DFT results

Crystal	Space group	Method	ΔHf [eV atom⁻¹]
SnSe2O6	Pa-3, #205	SevenNet-l3i5 (machine-learned potential)	-1.04